Formula  System  Functional  Remark  Ground-state intrinsic atomic orbital (IAO) charge on the gallium atom [e]
a-HfO₂/a-In₃GaZn₂O₈ stack  Ga atom (bonded to 5 O at 1.88 to 2.05 Å; 3.1 Å from the defect's centre; 3.5 Å into the amorphous In3GaZn2O8 from the interface) at an O vacancy with added 2 H (charge +4; 2.1 Å into the amorphous In3GaZn2O8 from the interface) in a stack  HSE06 hybrid DFT  one small model of the interface; includes a wider rearrangement of the stack; the passivant doesn't stay bonded at the defect  1.06
coherently strained Al₀.₂₅Ga₀.₇₅N on GaN(0001)  Ga atom (bonded to 3 N at 1.94 Å; 2.0 Å from the defect's centre; 6.1 Å into the Al0.25Ga0.75N from the interface at the N face (000-1) of GaN) at an N vacancy (charge +1; 6.1 Å into the Al0.25Ga0.75N from the interface at the Ga face (0001) of GaN) in a stack  HSE06 hybrid DFT  one small model of the interface; the alloy is an ordered stand-in  0.67
SiO₂ on (1-100) GaN  Ga atom (bonded to 2 O at 1.78 to 2.12 Å and 2 N at 1.93 to 1.94 Å; 2.1 Å from the defect's centre; 0.6 Å into the GaN from the interface) at an N vacancy (charge +1; 0.6 Å into the GaN from the interface) in a stack  HSE06 hybrid DFT  one small model of the interface; atoms move off their sites  1.00
Si3N4 on the polar faces of Al0.25Ga0.75N  Ga atom (bonded to 3 N at 1.99 to 2.03 Å and 1 Si at 2.53 Å; 0.0 Å from the defect's centre; 0.5 Å into the Al0.25Ga0.75N from the interface at the metal face (0001) of Al0.25Ga0.75N) at a Ga dangling bond (backed by three N) (charge -1; 0.5 Å into the Al0.25Ga0.75N from the interface at the metal face (0001) of Al0.25Ga0.75N) in a stack  HSE06 hybrid DFT  one small model of the interface; the defect has rebonded away from its first site  0.56